First-principles data

substitutional N on the O site in amorphous Ga-Zn-O (Ga:Zn = 2:1), at an O site with original bond lengths of 1.82 and 1.95 Å (Ga–O) and 1.98 Å (Zn–O) | HISS (remark: a learned potential made the glass; not checked against measurements, and a related check on crystals missed; one site in one model) | reaction energy for filling the oxygen vacancy with ½N2 (charge state 0 → -1, Fermi level at the CBM, negative if favorable): -0.92 eV | reaction energy for filling the oxygen vacancy with ½N2 (charge state +2 → -1, Fermi level at the CBM, negative if favorable): -2.37 eV
substitutional F on the O site in amorphous In-Ga-O (In:Ga = 1:5), at an O site with original bond lengths of 1.84 and 1.87 Å (Ga–O) and 2.09 Å (In–O) | HSE06 (relaxed in HSE06) (remark: a learned potential made the glass; not checked against measurements; one site in one model; includes a lasting rearrangement of the glass) | reaction energy for filling the oxygen vacancy with ½F2 (charge state 0 → +1, Fermi level at the CBM, negative if favorable): -4.52 eV